{"formula": "β-Si3N4", "case": "As_{N} defect, charge +1, spin 1/2, on the N site with 3 Si at a mean 1.73 Å, about C3h symmetry, nucleus: N with 3 Si at 1.71 to 1.74 Å, 3.01 Å from the atom with the most spin, mean of 6 alike", "xc": "DD-PBE0 on HSE06 geometries", "remark": "this charge is never the stable one", "isotropic part of the nitrogen-14 hyperfine tensor [MHz]": 2.17, "axial part b of the ¹⁴N hyperfine interaction (A∥ = a_iso + 2b) [MHz]": 0.76, "¹⁴N quadrupole coupling constant e²qQ/h [MHz]": -2.19, "net spin within the atom's Voronoi cell [electrons]": 0.013}
{"formula": "atom of boron in place of silicon at the coincidence boundary between Si-terminated (111) CoSi2 and Ta-terminated (0001) TaN of the WC structure type", "case": "Γ = 1/0.86 atoms/nm², 7:12 interface supercell, twisted by 10.9°, TaN lattice strained -2.2% and -2.2%", "xc": "PBEsol", "remark": "not checked against measurements; an idealized interface, with no sites tried inside the TaN", "solute segregation energy to the energetically preferred site from a substitutional site in bulk CoSi2 (negative if bound) [eV]": -1.74}
{"formula": "SiCl2SiCl3* → SiCl3* + SiCl2* reaction on silicon-terminated PtSi(011) (axes b < a < c)", "xc": "harmonic transition-state theory on rev-vdW-DF2", "remark": "this method missed its lab check on barriers; the saddle is mainly another motion than the bond's breaking; further bonds break past the saddle", "log10(k_f/s⁻¹) at 200 °C": 5.6, "log10(k_f/s⁻¹) at 300 °C": 6.8, "log10(k_f/s⁻¹) at 400 °C": 7.7, "log10 of the site-normalized backward rate constant in s⁻¹ at unit coverages, 300 °C": 2.0}
{"formula": "zinc-blende GaAs", "sg": "F-43m", "case": "Cr on Ga's site, net spin 3 μB at charge 0 and 4 μB at charge -1", "xc": "HSE06", "remark": "such energies were too low in their lab check", "E_em^vert (e⁻ capture, initial q = 0) [eV]": 0.59, "vertical excitation energy from the defect level to the CBM, initial charge state -1 [eV]": 0.88, "vertical luminescence energy for valence-band hole capture, initial defect charge -1 [eV]": 0.47, "vertical valence-band-to-defect transition energy, initial charge 0 [eV]": 0.76}